DFT results

1. TlPdH2F8 in P-1: r2SCAN+rVV10 minimum H–F interatomic distance 1.06 Å, minimum Pd–F interatomic distance 1.97 Å, minimum Tl–F interatomic distance 2.15 Å
2. ZnGa$_2$VO$_6$ in C2/c: r2SCAN+U formation energy from the elements -2.12 eV per atom
3. C8H12Br2Se in C2/c: r2SCAN+SOC spin-splitting energy ΔE (VB) 0.00 meV, linear-in-k valence-band spin-splitting parameter 0.00 eV Å, SOC-induced conduction-band spin splitting 0.00 meV, coefficient α of the linear-in-k spin splitting in the conduction band 0.00 eV Å
4. BaAu2Zn3 in P6/mmm: r²SCAN spectral width of the indefinite-permittivity range 0.00 eV, average interband contribution to Im(ε) in the 800–2500 nm range 49